Simulation summary

clean NiSi(010) (Pnma setting, b the shortest axis), F atom (bonded to Si of the surface) of reacted SiF2 (split into FSi (on Ni and Si) and F (on Si)), at a coverage of 0.89/nm² by r2SCAN ΔSCF on r2SCAN+rVV10 geometries (remark: its lab check passed, but had no case like this; the thin slab distorts; the surface is metastable, as it has a lower form; other products may be lower) → core-level F 1s binding energy (from the Fermi level, calibrated to one measured line) 685.06 eV
Ir(111) + 5.2 Br/nm² (adsorbed on the bare surface), surface area of 0.76 nm² per cell by r2SCAN+rVV10 → number of broken back bonds in the cell 0.0
wurtzite BeO, P_O, electrically neutral, paramagnetic with 1 unpaired e⁻ by PBEsol (partly with r2SCAN force constants) + T-matrix (remark: not checked against measurements; leaves out scattering by the defect's spin or reorientation; the change in the bonds probably reaches beyond the atoms calculated; from a small supercell, whose images affect the defect strongly; rough, as an atom is too loosely held to be harmonic) → resonant phonon-scattering frequency 0.87 THz
formation of 2 O* from surface-bound O2 on the (0001) facet of Ru with C2H5 already adsorbed at an areal density of 2.9 nm⁻², in-plane cell area 1.02 nm² by harmonic transition-state theory on RPBE//rev-vdW-DF2 (remark: the layer rearranges into a higher form than its reference, and a lower one may exist; the search may have missed a lower arrangement of the layer; any barrier to entering the layer is left out; no saddle, as the path falls straight to the products) → log10 of the reaction probability per collision from the gas (300 °C, if the layer doesn't block it) 0.0